## MnBi2FeO6 in R-3
LAK results
remark: doubtful: it includes the strain energy of another functional's geometry
ΔHf: -1.60 eV per atom

## Ir₂Pt₇ in P-31m
DFT-LDA results
remark: doubtful: it includes the strain energy of another functional's geometry
ΔHf: 0.05 eV per atom